Simulation summary

Formula & Case & Theory & Remark & Deformation energy of the surface [eV] & Deformation energy of the adsorbate [eV] & Interaction energy of the deformed adsorbate and surface [eV] & Nonlocal dispersion term of the adsorption energy [eV] \\
\hline
trisilylamine adsorbed on amorphous SiO2 with 4.1 OH per nm² & molecular adsorption, coverage 0.69 nm⁻² & r²SCAN+rVV10 & one small patch, and a learned potential made the glass; the surface is metastable, as it has a lower form & 0.03 & 0.04 & -0.76 & -0.48 \\
Ta(NtBu)(NEt2)3 adsorbed on fluorinated α-Al2O3(0001), with 15.3 bridging F per nm² & molecular adsorption, coverage 0.73 nm⁻² & r²SCAN+rVV10 & - & 0.00 & 0.04 & -0.84 & -0.78 \\
trisilylamine adsorbed on bare monoclinic HfO2(-111) & coverage 0.76 per nm², intact & r²SCAN+rVV10 & at best metastable, as a reacted form is lower in r2SCAN+rVV10 & 1.21 & 2.75 & -5.82 & -0.65 \\
AlEt3 adsorbed on Si(111), with one H on each top Si atom & molecular adsorption, coverage 0.87 nm⁻² & r²SCAN+rVV10 & - & 0.01 & 0.04 & -0.60 & -0.39 \\